Calculated properties

crystal; space group; theory; remark; result
MgZr2Ni9; P4/mmm; DFT (r2SCAN); -; "colour CIELAB (L*) 83; colour CIELAB (a*) 3; colour CIELAB (b*) 2; colour CIELAB (C*) 3"
CaAg2Al2; P4/nmm; DFT (r2SCAN); -; states at the Fermi level 0.44 per eV per atom
BaMoCl6; R-3; hybrid DFT (HSE06); -; computed least direct gap 1.61 eV
ZnIn4P4S; R3m; hybrid DFT (HSE06); -; computed band gap 1.38 eV
MgCr3(SO4)6; P1; hybrid DFT (HSE06); -; sizes of the largest moments within atomic spheres (Cr) 2.45 μB
Re2P; Pnma; DFT (r2SCAN); -; states at Fermi level with spin-orbit coupling 0.44 per eV per atom
Tl3Bi2SbTe6; C2/m; r2SCAN+rVV10; -; "electrons per atom (filled shells, Sb 5s) 1.9; band centre from the valence band top (filled shells, Sb 5s) -8.86 eV; electrons per atom (filled shells, Sb 5p) 2.7; electrons per atom (filled shells, Te 5s) 1.8; band centre from the valence band top (filled shells, Te 5s) -11.05 eV; electrons per atom (filled shells, Te 5p) 4.3"
Ta4MoIr5; P4/mmm; DFT (r2SCAN); -; "plasma frequency 7.13 eV; rms Fermi velocity 6.63 ×10⁵ m/s; resistivity times mean free path 6.88 ×10⁻¹⁶ Ω m²; lowest plasma frequency 6.18 eV; highest plasma frequency 7.56 eV; resistivity times mean free path along best axis 5.93 ×10⁻¹⁶ Ω m²"
La2Rh5B4; Fmmm; DFT (r2SCAN); -; "unscreened plasma energy of free electrons 2.70 eV; least unscreened plasma energy over polarisations 1.91 eV; lowest plasmon 12.82 eV; sunlight absorbed by an opaque piece 47 %; daylight through a 10 nm film 25 %; width of hyperbolic range 0.00 eV"
Rb3ScSb2Te6; C2/m; r2SCAN+rVV10; -; "elastic constant (C11) 60.2 GPa; elastic constant (C12) 15.4 GPa; elastic constant (C13) 20.9 GPa; elastic constant (C22) 60.1 GPa; elastic constant (C23) 20.7 GPa; elastic constant (C33) 52.0 GPa"
Hf2Rh2Al; Immm; DFT (r2SCAN); -; "states at Fermi level with spin-orbit coupling 0.68 per eV per atom; cohesive energy with spin-orbit coupling 6.08 eV/atom"
Au2AlTe3; Cc; r2SCAN+rVV10; metallic, and in good metals electrons carry most of the heat; "bulk over shear modulus 4.53; longitudinal sound speed 3.21 km/s; transverse sound speed 1.33 km/s; mean sound speed 1.50 km/s; Debye temperature 145 K; minimum lattice thermal conductivity 0.34 W/(m K)"
FeSn4; P4/mmm; DFT (r2SCAN); -; bulk modulus 60 GPa
RhPd3As8; R-3; DFT (r2SCAN); -; "shear modulus 53.5 GPa; Young's modulus 141 GPa; Poisson ratio 0.32; density 7.83 g/cm³; hydrostatic bulk modulus 128 GPa; universal anisotropy index 0.60"
Fr2KLuCl6; Fm-3m; r2SCAN+rVV10; -; volume 33.4 Å³ per atom
TmAu2; I4/mmm; DFT (r2SCAN); -; states at the Fermi level 0.32 per eV per atom